crystal  symmetry  system  method  remark  result
trigonal vanadium(IV) oxide (VO2)  P-3m1  -  r2SCAN meta-GGA  the magnetic order is undecided  highest magnetic moment on any atom 0.84 μB; Js 0.35 T; absolute DOS spin polarization at EF 100 %; E(lowest non-FM order) − E(FM) 1 meV per magnetic atom
triclinic Ga3OCl5  P-1  (1-10) surface  r2SCAN+rVV10  -  surface energy σ 0.14 J/m2
HfSe  P-6m2  -  Boltzmann transport at a constant relaxation time (r2SCAN's bands fitted to HSE06's, with spin-orbit coupling)  -  maximum n-type power factor at 300 K (τ = 10 fs) 26.0 μW/(cm K²); maximum n-type power factor along the best axis at 300 K (τ = 10 fs) 30.2 μW/(cm K²); thermopower of the undoped material at 300 K 12 μV K⁻¹; electron m*_cond at n = 10²⁰ cm⁻³ and 300 K 0.37 mₑ; Seebeck coefficient at 300 K and an electron concentration of 10²⁰ cm⁻³ in the constant relaxation time approximation -104 μV K⁻¹; conductivity effective mass at a hole concentration of 10²⁰ cm⁻³ and 300 K 0.17 mₑ
tetragonal Rb2ZnGaAs2Br  I-4m2  -  r2SCAN meta-GGA  -  density 4.57 g cm⁻³; energy relative to competing phases 27 meV per atom; cohesive energy per atom 2.76 eV/atom
NaSn2N2  R-3m  -  r2SCAN+rVV10  -  ΔR between polarizations at 1064 nm 44 points
hexagonal cadmium carbodiimide (CdCN2)  P6_3/mmc  -  r2SCAN meta-GGA  -  high-frequency dielectric constant ε∞ (r2SCAN) 4.13
ZnAl3  Pm-3m  (221) surface  r2SCAN meta-GGA  -  surface energy σ 0.91 J/m2
tetragonal ScPt3B  P4mm  -  DFT (PBEsol)  -  density 14.44 g cm⁻³; DOS(EF) 0.22 per eV per atom
CaInF3  R3m  -  r2SCAN meta-GGA  -  bulk modulus K 38 GPa
Cs2Te  Pnma  (110) surface  r2SCAN+rVV10  -  surface energy σ 0.28 J/m2
orthorhombic Y5Ge6  Cmmm  -  r2SCAN meta-GGA  -  magnetic moment per atom 0.00 μB/atom
Cu4Te3  R-3m  -  r2SCAN, from the Fermi surface  -  mean intraband plasma frequency at the r2SCAN level 3.88 eV
ZnAl4P4S  P3m1  temperature: 300, grain: 20  r2SCAN meta-GGA  -  lattice thermal conductivity along the c axis at 300 K (BTE, r2SCAN) 15.44 W/(m K)
trigonal NaCa2C6S2  P3m1  -  r2SCAN meta-GGA  -  magnetic moment per atom 0.00 μB/atom
KBaCu2Sb2  P-3m1  -  r2SCAN+rVV10  -  mean atomic volume 28.8 A^3/atom
SnICl  Pnma  carriers: electrons  HSE06 with spin-orbit coupling where it matters, at 300 K  -  density of states effective mass for electrons mde with the HSE06 hybrid functional 2.46 mₑ